Computed values

[hybrid DFT (HSE06)] LaPtAuSi2(100) (space group P4/nmm), 12.9 Å film: calculated band gap = 0.0 eV
[DFT (PBEsol)] BaGaAlTe4(100) (space group P4/nbm), 4.2 Å film: ionization potential = 5.3 eV
[DFT (PBEsol)] Ag3Zn2Al6 (space group R-3m), Sn atom occupying a Zn lattice site, 1 in 8: density of states within about 0.4 eV of the Fermi level = 0.336 states/eV per atom
[DFT (PBEsol)] VRu3(111) (space group Pm-3m), 8.7 Å film: density of states within about 0.2 eV of the Fermi level = 1.012 states/eV per atom
[DFT (LDA)] Gd4Sb3 (space group I-43d): density of states within about 0.4 eV of the Fermi level = 2.986 states/eV per atom, spin polarisation near the Fermi level = -73.02 %, largest spin moment on one atom = 7.003 μB
[DFT (r2SCAN)] RuNi4Al5 (space group P4/mmm): calculated band gap = 0.0 eV
[DFT (r2SCAN)] Nb2Mo3 (space group R-3m): lattice constant a = 4.525 Å, lattice constant c = 13.96 Å, density = 9.533 g/cm³, mean distance to the nearest neighbour = 2.747 Å, shortest distance between two atoms = 2.737 Å
[PBEsol+DMFT] VPd3 (space group Pm-3m), Al atom occupying a Pd lattice site, 1 in 24: largest lasting moment of a d shell in the paramagnet = 2.001 μB, largest instantaneous moment of a d shell = 2.567 μB